Computed values

With r²SCAN-L, we obtain for Ni_{Zr}⁰ in ZrFeNiSi₂ (space group I-4m2, tetragonal) (25-atom supercell) a DOS within ~0.4 eV of EF of 0.635 states/eV per atom.
Calculations on the (100) surface of Pd4Au2Cu5 (space group C2/m) (12.8 Å film) with DFT-LDA (remark: doubtful: it includes the strain energy of another functional's geometry) yield a surface formation energy of 2.23 J/m².
With revM06, we obtain for a neutral Al-on-Te antisite (site 2 of 2) in SrAl2Te4 (space group Cccm) (28-atom cell) (remark: doubtful) a calculated largest energy gap near the Fermi level of 1.879 eV.
With PET-MAD-S 1.6 (machine-learned potential), we obtain for the (11-20) surface of KTlAu2Te2 (space group P-3m1) (11.6 Å film) a surface formation energy of 0.22 J/m².